Simulation summary

r2SCAN+D3(BJ) gives monoclinic titanium tin selenide TiSn2Se6 [C2/m] (-3.6% uniaxial strain along [010]) a frequency of the lowest Γ-point optical mode (negative values denote imaginary frequencies) of -76.11 cm⁻¹.
PBEsol gives trigonal MgScTi intermetallic [P3m1] an elastic constant C13 of 19.65 GPa, an elastic constant C33 of 149.3 GPa, an elastic constant C44 of 28.34 GPa, a ħω_p (directional average) of 2.204 eV, an intraband plasma frequency ωp (E ∥ ab) of 2.337 eV and a Drude plasma energy ħω_p along the c axis of 1.910 eV.
HSE06+BSE gives orthorhombic beryllium zinc sulfide BeZnS2 [Pmc21] a n(589 nm) with excitonic effects of 2.526.
r2SCAN gives hexagonal titanium zinc carbide Ti6Zn2C [P-62m] a density of 5.388 g/cm^3, an average nearest-neighbor distance of 2.477 angstrom, a lattice parameter a of 6.982 angstrom, a unit cell dimension c of 3.139 angstrom and an avg. NN distance at the Zn site (9 neighbors) of 2.694 angstrom.
DD-r2SCANH predicts that tetragonal Co4Nb2Ta2Si3Ge [I-42m] has a calculated electronic band gap of 1.48 eV.
HSE06 gives monoclinic Sn2Cd2Mg2Se5S [Cm] a density of 5.589 g/cm^3, an average nearest-neighbor distance of 2.784 angstrom, a lattice parameter a of 21.05 angstrom, a lattice constant b of 4.023 angstrom, a unit cell dimension c of 6.971 angstrom and an angle between the a and c axes of the conventional cell of 109.3 degrees.
PBEsol predicts that hexagonal ZrTaCN [P63mc] (remark: without LO-TO splitting) has a maximum zone-center phonon frequency (no LO-TO splitting) of 682 cm⁻¹.
rVV10 predicts that tetragonal beryllium sulfide (BeS) [P42/mnm] has a calculated minimum direct band gap of 3.974 eV.